Mn3Ni (No. 194), (10-10) face, film 4.3 angstroms in thickness by PET-OMat-S (machine-learned potential) -> E_surf 2.5 J m⁻²
barium tetrafluorobromate (No. 82), neutral fluorine vacancy (site 1 of 4), 44-atom supercell, elemental reference states by DFT-r2SCAN -> defect formation energy 2.3 eV
MgPd4Sn2 (No. 166), substitutional platinum impurity at the palladium site (5-fold site), 1 out of 16 by DFT-HSE06 (remark: doubtful: it includes the strain energy of another functional's geometry) -> substitution energy 0.1 eV
Hf3ZrN (No. 221) by HISS -> electronic density of states near the Fermi level (within about 0.4 eV) 0.695 states/eV per atom